Calculated properties

amorphous InGaZnO4, Zn atom (with a share of the trapped electrons; neighbours O at 1.94, 2.03 and 2.13 Å; nearest metal Zn at 2.48 Å; 6.02 Å from the defect) at interstitial H (charge -1; as a hydroxyl; nearest metals Zn at 2.3 Å, In at 2.4 Å, Zn at 2.4 Å, Zn at 2.5 Å and Zn at 2.8 Å); r2SCAN ΔSCF (remark: not checked against measurements; a learned potential made the glass; it may ionize in a larger cell; metals trap two of the electrons, and in HSE06 such forms are almost never as stable as charge +1; includes a lasting rearrangement of the glass; without the cell's charged background, about 0.2 eV higher per unit of positive charge); Zn 2p XPS binding energy shift vs. the mean over Zn atoms in the defect-free film -0.87 eV